DFT results

| compound | space group | theory | remark | highest phonon wavenumber at q = 0 (without LO–TO splitting) [cm-1] |
|---|---|---|---|---|
| Ag4HfSe4 | I-42m | r2SCAN+rVV10 | without LO-TO splitting | 241 |
| CuZrTiO5 | P212121 | r2SCAN | without LO-TO splitting | 754 |